Computed values

We ran HSE06 on r2SCAN geometries on a Zn atom (bonded to 4 O at 1.95 to 2.03 Å) in a-In-Zn-O (cation ratio In:Zn = 2:1) (quenched, defect-free, sample ID 3) (remark: such values missed their lab check; a learned potential made the glass) and found that its nuclear quadrupole coupling constant C_Q of ⁶⁷Zn is -8.3 MHz.

We ran DFT (r2SCAN) on a Zn atom (bonded to 4 O at 1.95 to 2.05 Å) in a-Ga-Zn-O (cation ratio Ga:Zn = 1:5) (quenched, defect-free, sample ID 6) (remark: such values missed their lab check; a learned potential made the glass) and found that its nuclear quadrupole coupling constant C_Q of ⁶⁷Zn is -18.4 MHz and its electric field gradient asymmetry parameter is 0.46.